{"formula": "K₂HfCl₆", "sg": "Fm3̄m, No. 225", "xc": "PBEsol", "average volume per atom [Å^3/atom]": 26.8}
{"formula": "vacancy-ordered double perovskite Cs₂SnCl₆", "case": "-1% (110) biaxial strain", "xc": "PBE", "wavenumber of the lowest-lying optical phonon at the Brillouin zone centre (negative if imaginary) [cm^-1]": 34.52}
{"formula": "KLaTi₂O₆", "sg": "Pmm2, No. 25", "xc": "MACE-MPA-0 (machine-learned potential)", "ΔH_f [eV/atom]": -3.20}
{"formula": "Ca2MgZn3O6", "sg": "R3", "xc": "PBE", "lattice parameter a [Å]": 6.011, "cell length c [Å]": 16.04, "D_calc [g/cc]": 3.935, "mean NN distance [Å]": 2.027, "shortest Ca nearest-neighbour distance [Å]": 2.183, "maximum distance from Ca to its first-shell neighbors [Å]": 2.508}
{"formula": "LuYO3", "sg": "P3m1", "case": "on the lattice of LaYO3", "xc": "PBE", "wavenumber of the lowest-lying optical phonon at the Brillouin zone centre (negative if imaginary) [cm^-1]": 58.62, "mean electronic dielectric constant ε_∞": 4.369, "static refractive index n(0) averaged over directions": 2.090, "birefringence (n_e − n_o)": -0.022}
{"formula": "KLiNb₂O₆", "sg": "R3, No. 146", "case": "-3% (0001) biaxial strain, out-of-plane dimension fixed", "xc": "PBE", "strain-induced change in total energy [meV per atom]": 23.24, "mean in-plane normal stress in the tension-positive convention [GPa]": -8.080}
{"formula": "ordered Sn₀.₅Ge₀.₅Te", "sg": "Cm, No. 8", "xc": "r2SCAN", "calculated band gap [eV]": 0.23}
{"formula": "CaH₄ZnO₄", "case": "ultrathin sheet, isotropic in-plane strain of +1%", "xc": "rev-vdW-DF2", "E_vac − E_VBM [eV]": 4.42}
{"formula": "CdBe₄Se₅", "sg": "I4̄m2, No. 119", "xc": "PBE", "CBM effective mass [m0]": 0.25}
{"formula": "Pt₃NiGeSi₃", "sg": "Pm, No. 6", "case": "at 16 gigapascals", "xc": "PBEsol", "average volume per atom [Å^3/atom]": 13.5}
{"formula": "CdF₂", "case": "ultrathin sheet, isotropic in-plane strain of +1%", "xc": "LDA", "electron affinity χ [eV]": 5.05}
{"formula": "rock-salt HfN", "sg": "Fm-3m", "case": "at 8 GPa", "xc": "MS2", "average DOS within approximately ±0.2 eV of the Fermi level [states/eV per atom]": 0.287, "average Fermi velocity [10⁵ m/s]": 11.41}
{"formula": "Sr4CuCoN4", "sg": "C2/m", "case": "+1% biaxial strain in the (001) plane", "xc": "PBEsol", "strain-induced change in total energy [meV per atom]": 1.388}
{"formula": "PbCd₃Se₄", "sg": "Cm, No. 8", "xc": "HSE06@PBE", "calculated E_g^dir [eV]": 2.263}
{"formula": "CaSnO₂", "sg": "Pmma, No. 51", "xc": "MACE-MPA-0 (machine-learned potential)", "ΔH_f [eV/atom]": -2.10}
{"formula": "CoPtGeSi", "sg": "Pmn21", "xc": "SevenNet-0 (machine-learned potential)", "remark": "without LO-TO splitting", "maximum zone-center phonon frequency (no LO-TO splitting) [cm^-1]": 371}